Simulation summary

r²SCAN gives a (001) slab of LuFe2Si2 (I4/mmm) (top layer a half layer of Lu, then Si) a tensile surface stress averaged over directions of 1.9 N/m.

r²SCAN predicts that the (20-21) surface of InRu2O6 (P-3m1) (ending in 4 O over Ru2O2) has a tensile surface stress averaged over directions of 0.5 N/m.

r²SCAN gives a (010) slab of SrCa2In2Ge (Cmcm) (top layer Sr, then 2 Ca) a tensile surface stress averaged over directions of 0.7 N/m.

r²SCAN+rVV10 gives a (10-17) slab of Bi2SnTe4 (R-3m) (top layer a half layer of Bi2SnTe2, then Te) a tensile surface stress averaged over directions of 0.1 N/m.

r²SCAN gives a (101) slab of Sc3MgIn4 (I4/mmm) (top layer a half layer of Mg, then In) a tensile surface stress averaged over directions of 1.5 N/m.

r²SCAN+rVV10 predicts that a (100) slab of BaBi2 (P21/m) (top layer Ba, then Bi) has a tensile surface stress averaged over directions of 0.3 N/m.

r²SCAN gives a (110) slab of pyrite-type RhSe2 (top layer a half layer of Se, then RhSe and Se) a tensile surface stress averaged over directions of 1.5 N/m.

r²SCAN predicts that the (210) surface of CuTe2 (Pa-3) (ending in half a plane of Cu over 2 Te) has a tensile surface stress averaged over directions of 0.9 N/m.

r²SCAN predicts that the (001) surface of NdRu2Ge2 (I4/mmm) (ending in half a plane of Nd over Ge) has a tensile surface stress averaged over directions of 0.4 N/m.

r²SCAN predicts that a (112) slab of Ta3WIr4 (Pmmm) (top layer Ta3WIr4, then Ta3WIr4) has a tensile surface stress averaged over directions of 3.9 N/m.

r²SCAN gives a (111) slab of C15 GdFe2 (top layer a half layer of Fe, then Gd) a tensile surface stress averaged over directions of 2.6 N/m.

r²SCAN gives the (112) surface of LaIr2GaP (P4/nmm) (ending in P over Ir) a tensile surface stress averaged over directions of 2.4 N/m.

r²SCAN gives a (101) slab of D022 VAl3 (top layer a half layer of Al, then Al and V) a tensile surface stress averaged over directions of 2.2 N/m.

r²SCAN gives the (11-20) surface of MgZn4O5 (P3m1) (ending in MgZn4O5 over MgZn4O5) a tensile surface stress averaged over directions of -0.6 N/m.

r²SCAN+rVV10 predicts that the (110) surface of In2SnSe (I-42d) (ending in In2SnSe over In2SnSe) has a tensile surface stress averaged over directions of 0.6 N/m.

r²SCAN gives a (10-11) slab of SnVO2 (R-3m) (top layer a half layer of Sn, then O) a tensile surface stress averaged over directions of 1.3 N/m.

r²SCAN predicts that the (01-12) surface of Ca3Cu2Al7 (R-3m) (ending in 2 Al over Cu) has a tensile surface stress averaged over directions of 1.0 N/m.

r²SCAN gives a (001) slab of Mg6Sn2Ge (Immm) (top layer a half layer of Mg2Ge, then Mg2Sn) a tensile surface stress averaged over directions of 0.2 N/m.

r²SCAN gives the (001) surface of Y5ScIn6 (Immm) (ending in Y over YIn2) a tensile surface stress averaged over directions of 1.4 N/m.

r²SCAN gives a (001) slab of Ba2SrO3 (Immm) (top layer a half layer of SrO, then O) a tensile surface stress averaged over directions of 0.4 N/m.

r²SCAN predicts that a (102) slab of GdCuAs2 (P4/nmm) (top layer CuAs, then Gd) has a tensile surface stress averaged over directions of -0.1 N/m.

r²SCAN gives a (001) slab of Cu2BeSiSe4 (I-42m) (top layer a half layer of Cu, then 2 Se) a tensile surface stress averaged over directions of -0.5 N/m.

r²SCAN gives a (100) slab of Fe2B7 (Pbam) (top layer FeB3, then 2 B) a tensile surface stress averaged over directions of 2.7 N/m.

r²SCAN gives a (10-10) slab of NiPdAs (P-62m) (top layer Pd, then As) a tensile surface stress averaged over directions of 1.8 N/m.